Simulation summary

rhombohedral Bi2Te3, F interstitial (F_i) | DD-RSH-CAM | distance from the F atom to its nearest neighbour, Bi (charge +1) 2.24 Å